* RaCrS2, (001) film, about 9 Å thick (on the ordered crystal's own axes): LDA density of states within about 0.2 eV of the Fermi level 0.225 states/eV per atom, spin polarisation near the Fermi level 26.07 %, largest spin moment on one atom 3.256 μB
* tetragonal RuNi4Al5 intermetallic [P4/mmm, no. 123]: HSE06 density of states within about 0.2 eV of the Fermi level 0.323 states/eV per atom
* monoclinic Ta2Nb9 intermetallic [C2/m, no. 12], (001) face, thickness t = 6.2 Å: HSEsol density of states within about 0.2 eV of the Fermi level 0.728 states/eV per atom
* Mg2LaZn2Sn2 [R-3m], (11-20) surface, 4.7 Å film: r²SCAN+SOC density of states within about 0.2 eV of the Fermi level 0.491 states/eV per atom
* tetragonal Ca4Mg intermetallic [P-421c, no. 114], (001) face, thickness t = 7.7 Å: HSE06 density of states within about 0.2 eV of the Fermi level 0.800 states/eV per atom
* tetragonal LaY4Au5 intermetallic [P4/mmm, no. 123], (110) face, thickness t = 10.0 Å: HSE06 (remark: doubtful) density of states within about 0.2 eV of the Fermi level 0.740 states/eV per atom
* Hf2Ta3VC6 [C2/m], (100) surface, 14.1 Å film: r2SCAN density of states within about 0.2 eV of the Fermi level 0.352 states/eV per atom
* monoclinic Ti8Ir2Ga intermetallic [C2/m, no. 12], (110) face, thickness t = 8.2 Å: LDA density of states within about 0.2 eV of the Fermi level 1.200 states/eV per atom
* monoclinic SrNi2In2 intermetallic [C2/m, no. 12], (110) face, thickness t = 11.4 Å: r2SCAN density of states within about 0.2 eV of the Fermi level 0.679 states/eV per atom
* Sc3Rh2Al [P4/mmm], (110) surface, 4.6 Å film: HISS (remark: doubtful) density of states within about 0.2 eV of the Fermi level 0.529 states/eV per atom
* LaIr2Al2 [P4/nmm]: MS-B86bl density of states within about 0.2 eV of the Fermi level 0.462 states/eV per atom
* LaTiAlGe2 [I-4m2], (100) surface, 6.1 Å film: LDA density of states within about 0.2 eV of the Fermi level 0.900 states/eV per atom
* vanadium tetraphosphide, (001) film, roughly 8 Å in thickness, outermost P sites occupied by As: LDA density of states within about 0.2 eV of the Fermi level 0.504 states/eV per atom
* orthorhombic Ni2CuAl intermetallic [Pmmm, no. 47]: HSE06 density of states within about 0.2 eV of the Fermi level 0.219 states/eV per atom, mean Fermi velocity 8.904 10⁵ m/s
* La2PdAl6 intermetallic, (10-10) film, ca. 10 Å thick, in the ordered crystal's own setting, outermost Al sites occupied by Zn: PBEsol density of states within about 0.2 eV of the Fermi level 0.584 states/eV per atom
* tetragonal PtPd4Cu4 intermetallic [I4/mmm, no. 139], (110) face, thickness t = 11.4 Å: PBEsol density of states within about 0.2 eV of the Fermi level 0.874 states/eV per atom
* tetragonal Sc2HfIn3 intermetallic [P4/mmm, no. 123]: PBEsol density of states within about 0.2 eV of the Fermi level 0.951 states/eV per atom
* NiCu4 [I4/m], (110) surface, 4.0 Å film: OFR2 (remark: doubtful) density of states within about 0.2 eV of the Fermi level 0.595 states/eV per atom
* tetragonal Mg6AuZn intermetallic [I4/mmm, no. 139], (100) face, thickness t = 6.8 Å: HSE06 density of states within about 0.2 eV of the Fermi level 0.319 states/eV per atom
* cubic WRuGe2 (tungsten ruthenium germanide) [Fm-3m, no. 225], (110) face, thickness t = 6.5 Å: HSEsol+SOC density of states within about 0.2 eV of the Fermi level 0.598 states/eV per atom
* Sc5SnTe5 [C2/m], (100) surface, 6.1 Å film: HSE12s density of states within about 0.2 eV of the Fermi level 0.318 states/eV per atom
* IrIn2 [Fm-3m], (110) surface, 4.5 Å film: LDA density of states within about 0.2 eV of the Fermi level 0.603 states/eV per atom
* TaAuAg [P4/nmm]: PBEsol density of states within about 0.2 eV of the Fermi level 0.361 states/eV per atom
* MgY5Sc4 [P4/mmm]: SG4 density of states within about 0.2 eV of the Fermi level 1.642 states/eV per atom
* monoclinic Rb2TcBr2I4 (001) [C2/m, no. 12], thickness t = 6.3 Å: HSE06 density of states within about 0.2 eV of the Fermi level 0.512 states/eV per atom
* hexagonal TiAgIn intermetallic [P63/mmc, no. 194], (11-20) face, thickness t = 4.6 Å: LDA density of states within about 0.2 eV of the Fermi level 1.128 states/eV per atom
* hcp silver (10-11) [P63/mmc, no. 194], thickness t = 4.4 Å: SCC-DFTB (tight binding) density of states within about 0.2 eV of the Fermi level 0.388 states/eV per atom
* ScRu2Bi [Fm-3m], (110) surface, 6.8 Å film: HSE06 density of states within about 0.2 eV of the Fermi level 0.540 states/eV per atom
* orthorhombic Ti5Sn intermetallic [Cmmm, no. 65], (100) face, thickness t = 4.0 Å: PBEsol density of states within about 0.2 eV of the Fermi level 1.497 states/eV per atom
* tetragonal SrCo4Ge6 (strontium cobalt germanide) [I-42m, no. 121], (001) face, thickness t = 12.8 Å: r2SCAN density of states within about 0.2 eV of the Fermi level 0.512 states/eV per atom
* Zr2FeSi2 [P4/mbm]: PBEsol density of states within about 0.2 eV of the Fermi level 0.574 states/eV per atom
* rhombohedral La2SbSe (11-20) [R-3m, no. 166], thickness t = 6.6 Å: TM density of states within about 0.2 eV of the Fermi level 0.468 states/eV per atom